First-principles data

gaseous ReMe(CO)5 / PBE0-D3(BJ) / r_min(Re–C), centre to ligand: 1.962 Å / d_max(Re-C), center to ligand: 2.273 Å / central Re atomic charge from intrinsic atomic orbitals: 0.48 e / q(Re) of the central atom from Bader analysis: 1.34 e